Simulation summary

[RPBE ΔSCF on r²SCAN+rVV10 geometries] bare Ta(110), surface Ta atom (bonded to 10 Ta, and to 2 C of the adsorbate; 0.1 Å above the adsorbate-free surface's top heavy atom) beside reacted GaMe3 (split into CH3Ga (on Ta) and 2 × CH3 (on Ta)), coverage 0.81 per nm² (remark: its lab check passed, but had no case like this; other products may be lower): core-level Ta 4f7/2 binding energy (from the Fermi level, calibrated to one measured line) = 22.09 eV, core-level Ta 4f7/2 binding-energy shift (relative to the substrate's own line) = 0.53 eV